Calculated properties

OFR2 gives NbTaAl (Imma) (on the lattice of NbWAl) an electronic density of states near the Fermi level (within about 0.2 eV) of 0.698 states/eV per atom.
r2SCAN gives Cu2Sb-type MnAlGe (at 15 GPa) an electronic density of states near the Fermi level (within about 0.2 eV) of 0.279 states/eV per atom, a DOS spin polarization near E_F of 31.30 % and a maximum local spin moment of 2.304 μ_B. When MnAlGe (Cu2Sb type, P4/nmm) at ambient pressure is measured, the ordered moment is 1.7 μB (for Mn, M(I) site).
r2SCAN predicts that hcp Fe (P63/mmc) (+2.25% shear strain between [0001] and [1-100]) has an electronic density of states near the Fermi level (within about 0.2 eV) of 1.155 states/eV per atom, an average band velocity magnitude at E_F of 3.795 10⁵ m/s, a strain energy of 2.833 meV/atom and a shear component of the stress tensor of 4.104 GPa.
optPBE-vdW predicts that Al4AsBi3 (R3m) has an electronic density of states near the Fermi level (within about 0.2 eV) of 0.041 states/eV per atom.
HSE12s gives Ta3Sn (Pm-3n) an electronic density of states near the Fermi level (within about 0.2 eV) of 0.885 states/eV per atom.
LDA predicts that Ni3SnN (Pm-3m) (+1.5% biaxial strain in the (111) plane) has an electronic density of states near the Fermi level (within about 0.2 eV) of 0.776 states/eV per atom.
HSE06 predicts that NbIrZn (Cmcm) has an electronic density of states near the Fermi level (within about 0.2 eV) of 0.314 states/eV per atom.
AM05+SOC predicts that Au2Cu3 (R-3m) has an electronic density of states near the Fermi level (within about 0.2 eV) of 0.316 states/eV per atom.
optB88-vdW gives Ba2SrSc (P4mm) an electronic density of states near the Fermi level (within about 0.2 eV) of 1.437 states/eV per atom.
HLE17 gives InBi (P4/nmm) (+2.25% shear strain between [100] and [001]) (remark: doubtful) an electronic density of states near the Fermi level (within about 0.2 eV) of 0.269 states/eV per atom.
r2SCAN predicts that LiFe2Si (Fm-3m) has an electronic density of states near the Fermi level (within about 0.2 eV) of 0.938 states/eV per atom, an average band velocity magnitude at E_F of 3.292 10⁵ m/s, a DOS spin polarization near E_F of -70.43 % and a maximum local spin moment of 2.833 μ_B.
PBEsol predicts that Ni2Al (Fd-3m) (on the lattice of Ni2In) has an electronic density of states near the Fermi level (within about 0.2 eV) of 1.349 states/eV per atom and a maximum local spin moment of 0.000 μ_B.